Simulation summary

Within LDA, BiCu (Pmma, no. 51) is found to have a formation energy of 0.09 eV/atom.